crystal & case & functional & remark & result \\
\hline
cluster of 3 Al atoms on bare CoSi$_{2}$(111) ending in Si-Co-Si & lowest-energy flat-lying configuration & r2SCAN+rVV10 & - & shortest Al-Al distance within the cluster 2.50 Å; shortest distance to a surface Si atom 2.42 Å; net Hirshfeld spin moment on the cluster 0.0 μB; adhesion energy against the free cluster frozen in this shape (positive if bound) 8.94 eV \\
5-atom Al cluster on β-Si$_{3}$N$_{4}$(10-10) with 4.5 NH$_{2}$ and 4.5 NH per nm² & lowest-energy flat-lying configuration & r2SCAN+rVV10 & the flat form isn't level & shortest Al-Al distance within the cluster 2.46 Å; shortest distance to a surface N atom 1.99 Å; net Hirshfeld spin moment on the cluster 0.8 μB; adhesion energy against the free cluster frozen in this shape (positive if bound) 2.64 eV \\